{"formula": "(101) face of alpha-cristobalite SiO2 carrying 4.9 hydroxyls per square nanometre as single silanols", "case": "I atom (in HHfI2S; bonded to Hf; one of 2 alike) of the adsorbed product of the step O-HfI3* + H2S → O-HfI2(SH)* + HI (earlier: HfI4 binds at O-H and loses I as HI), coverage = 0.61/nm2", "xc": "r2SCAN+rVV10", "remark": "the product may have lower forms", "iodine–hafnium bond length [Å]": 2.71, "height above the topmost non-hydrogen atom of the adsorbate-free surface [Å]": 2.9}
{"formula": "substitutional Cu on one Si site 1.9 Å below the Si-terminated PtSi(011) surface", "case": "axis convention b < a < c", "xc": "BEEF-vdW on rescaled rev-vdW-DF2 geometries", "remark": "the same calculation in rev-vdW-DF2 missed its lab check on pure metals", "substitution energy of Cu for Si relative to bulk Cu and bulk Si [eV]": 0.83, "segregation energy E_seg with respect to the same type of site at a depth of 5.1 Å (negative if this site is favoured) [eV]": 0.38}
{"formula": "hexagonal LuRh3B2", "sg": "P6/mmm, #191", "case": "r2SCAN-relaxed structure", "xc": "DFT (PBEsol)", "Sharvin conductance per unit area through the (0001) plane [×10¹⁵ S/m²]": 0.978, "Sharvin conductance per unit area through the (10-10) plane [×10¹⁵ S/m²]": 0.317, "Sharvin conductance per unit area through the (11-20) plane [×10¹⁵ S/m²]": 0.321, "Sharvin conductance per unit area through the (10-11) plane [×10¹⁵ S/m²]": 0.834}
{"formula": "dissociation of an isolated SiHFCl2 molecule into SiHFCl and Cl⁻ upon capture of a free electron", "xc": "B2GP-PLYP-D3(BJ)//ωB97X-D3(BJ)", "remark": "not checked against measurements", "0 K thermochemical threshold energy [eV]": 1.29}
{"formula": "aqueous equilibrium [TiO(H2O)5]²⁺ + Cl⁻ + H⁺ ⇌ [TiCl(OH)(H2O)4]²⁺ + H2O", "xc": "LC-ωPBE-D3(BJ)/SMD//B3LYP-D4 with no outer waters and a literature proton hydration energy", "remark": "not checked against measurements, and ωB97M-V/SMD's mean absolute error on binding constants is 8.1 log units", "log10(K_eq) at T = 25 °C": -1.3}
{"formula": "the gas-phase dissociation RhCp(C2Me2)(CO) → RhCp(C2Me2) + CO", "case": "C2Me2: 2-butyne", "xc": "PBE0-D3(BJ)//ωB97X-D3(BJ)", "remark": "not checked against measurements", "0 K bond dissociation energy [eV]": 1.37}
{"formula": "beta-Ga2O3", "case": "vacancy-vacancy pair (VO–VO), ground-state configuration in each charge state", "xc": "DD-r2SCAN", "remark": "not checked against measurements", "defect relaxation volume in charge state +2 at E_F = E_VBM [Å^3]": -0.2, "defect relaxation volume in charge state +2 at E_F = E_CBM [Å^3]": 14.2, "sensitivity of the defect formation energy to biaxial tensile strain in the (001) plane, charge state +2, electron chemical potential at the VBM [meV/%]": 101, "strain sensitivity of the charged-state formation energy at the VBM, q = +2, uniaxial tensile stress along [100], signed per unit tensile strain [meV/%]": -14}
{"formula": "Si0.5Ge0.5(100)-(2×1) with its dimer atoms each bearing one Cl", "case": "etch step Cl2(g) → Cl (near the surface, with no covalent bond to it) + Cl (on a further Si), with none of the surface's bonds parted (the first reaction of Cl2 near the Si-Si back bond of (*Si)SiCl3; once the site has reacted with 2 Cl2), in-plane supercell area: 1.22 nm2", "xc": "transition-state theory on RPBE//r2SCAN+rVV10", "remark": "r2SCAN+rVV10 missed its lab check on barriers; a higher saddle may lie on the way; a lower path may exist; another bond may react more easily; includes the strain of a crowded layer; one random arrangement of the alloy", "log10 of the reaction rate per free site (s⁻¹) from the gas at 1 Torr and 25 °C": -29.8, "log10 of the reaction rate per free site (s⁻¹) from the gas at 1 Torr and 250 °C": -16.0, "log10 of the reaction rate per free site (s⁻¹) from the gas at 1 Torr and 600 °C": -8.5}
{"formula": "m-HfO2", "case": "hydrogen-zirconium pair (H_i–Zr_Hf), charge -1, C1 symmetry, local vibrational mode: the highest of 3", "xc": "r2SCAN meta-GGA", "H→D isotope shift of the defect's harmonic vibrational frequency [cm⁻¹]": -429.7, "harmonic isotopic frequency ratio ω_H/ω_D (D substituted for the H atom of the defect)": 1.396}
{"formula": "reaction Ru(acac)3* → Ru(CH3C(O)CHC(CH2)O)(acac)2* + H* on Ru(0001) precovered with 5.0 O per nm²", "case": "1.59 nm² cell, acac: acetylacetonate", "xc": "harmonic transition-state theory on RPBE//rev-vdW-DF2", "remark": "any barrier to entering the layer is left out; may be too fast, as any rise to the separated fragments isn't counted", "log10(reaction probability per collision from the gas) at 300 °C, site blocking by the layer ignored": -28.5}
{"formula": "organosilica glass (SiCOH) with Si:CH3 = 3:1 (model composition Si30C10O55H30)", "case": "one Xe atom, guest in the most stable position of one cell, its centre 3.25 Å from the nearest atom of the empty glass, nearest guest–host pair Xe–H at 3.30 Å", "xc": "rev-vdW-DF2 on r2SCAN+rVV10 geometries", "remark": "not checked against measurements; the glass is a bond-switching model", "binding energy of the dissolved species in the host (free gas as zero, negative if bound) [eV]": -0.34}
{"formula": "the reaction CH3CNCH2* → CH2CNCH2* + H* on Ni/Si-terminated NiSi(111)", "xc": "harmonic transition-state theory on r2SCAN+rVV10//rev-vdW-DF2", "remark": "the same calculation in rev-vdW-DF2 missed its lab check on barriers; the surface itself rearranges", "log10 k_b (s⁻¹ per site, unit coverages) at 300 °C": 2.3}
{"formula": "clean (110) facet of Mo", "case": "reaction [C2H5O]* + Mo(cht)(CO)3 → [C2H5O]Mo(cht)(CO)2* + CO (Mo(cht)(CO)3 = tricarbonyl(cycloheptatriene)molybdenum) at a full inhibitor layer of ethanol (bound by EtOH → C2H5O* + ½ H2; 5.9 per nm²), less one molecule per cell,, 1.54 nm² periodic slab, gas held at 10 Pa", "xc": "transition-state theory on optB88-vdW//r2SCAN+rVV10", "remark": "not checked against measurements; from a constrained structure, not a true saddle; the reference layer relaxed to a lower form; the separated products may be too high; the top may be a constrained point on the way into the layer; with estimated vibrations", "base-10 logarithm of the per-site net rate in s⁻¹ at 150 °C, assuming no competing reactions": -12.7, "base-10 logarithm of the per-site net rate in s⁻¹ at 250 °C, assuming no competing reactions": -10.9, "base-10 logarithm of the per-site net rate in s⁻¹ at 350 °C, assuming no competing reactions": -9.8}
{"formula": "the reaction AlH3(N(CH3)3)(g) + IrF6(g) → Ir(s) + AlF3(g) + N(CH3)3(g) + 3 HF(g)", "xc": "rev-vdW-DF2", "remark": "this method missed its lab check, putting depositions too far uphill", "ΔE_elec of reaction [eV]": -9.69, "Gibbs free energy change at 200 °C for gaseous reactants and products each at 1 bar [eV]": -11.64, "Gibbs free energy change at 300 °C for gaseous reactants and products each at 1 bar [eV]": -12.07, "Gibbs free energy change at 400 °C for gaseous reactants and products each at 1 bar [eV]": -12.49}
{"formula": "Ni adatom on Ni/Si-terminated fluorite NiSi2(331)", "case": "non-reconstructed surface, lowest-γ termination", "xc": "r2SCAN + transition-state theory with r2SCAN vibrations", "remark": "this method missed its lab check on pure metals' adatoms; which defect holds an off-stoichiometry is unsure; a lower path may exist; this ideal face wouldn't be stable in equilibrium", "log10 of the mass-transfer surface diffusivity δ_s·D_s in cm^3/s along [-110] at 100 °C, stoichiometric composition": -48.7, "log10 of the mass-transfer surface diffusivity δ_s·D_s in cm^3/s along [-110] at 300 °C, stoichiometric composition": -34.6, "log10 of the mass-transfer surface diffusivity δ_s·D_s in cm^3/s along [-110] at 400 °C, stoichiometric composition": -30.7}
{"formula": "SiFCl2⁻ formation by electron attachment to gas-phase SiFCl2Br with loss of a neutral bromine atom", "xc": "ωB97M-V//ωB97X-D3(BJ)", "remark": "not checked against measurements", "0 K thermochemical threshold energy [eV]": 1.11}